Calculated properties

| Crystal | Space group | Method | Calculated band-gap energy [eV] |
|---|---|---|---|
| NaBeAlP2 | P3m1 | HSE | 2.38 |